| Compound | Symmetry | Method | Mobility of holes at 600 K by AMSET [cm²/(V s)] | Peak power factor with holes at 600 K by AMSET [μW/(cm K²)] | Seebeck coefficient with 10¹⁹ holes per cm³ at 600 K by AMSET [μV/K] | Peak figure of merit with holes at 600 K for an assumed lattice | Mobility of holes at 600 K by AMSET along the second-best axis [cm²/(V s)] | Rate at which polar phonons scatter holes in the pure crystal at 600 K [per ps] |
|---|---|---|---|---|---|---|---|---|
| orthorhombic ZnSnN$_{2}$ | No. 33 | AMSET without the carriers' screening of phonons (r2SCAN's bands fitted to HSE06's, with spin-orbit coupling) | 11 | 17.6 | 477 | 0.66 | 10 | 106.1 |